DFT results

Compound & Space group & System & Functional & Remark & Result \\
\hline
alpha-quartz SiO$_2$ & P3$_2$21, no. 154 & nitrogen-carbon pair (N$_{O}$–C$_{O}$), charge 0, spin 1/2, about C1 symmetry, nucleus: O with 2 Si at 1.61 to 1.62 Å, 2.81 Å from the atom with the most spin & r2SCAN on HSE06 geometries & - & ¹⁷O nuclear quadrupole coupling e²Qq/h -5.22 MHz; N↑ − N↓ in the atom's Voronoi cell 0.021 electrons \\
InGaZnO$_4$ & P2/m, no. 10 & indium-site vacancy (V$_{In}$), Ga and Zn ordered in rows, charge 0, spin 1/2, on the In site with 6 O at a mean 2.19 Å, about C1 symmetry, nucleus: O with 1 O at 1.31 Å, 1 Zn at 2.22 Å and 1 In at 2.39 Å, 1.31 Å from the atom with the most spin & DD-PBE0 on HSE06 geometries & the state is in doubt; the sign means little, as η is near 1 & ¹⁷O nuclear quadrupole coupling e²Qq/h -14.1 MHz \\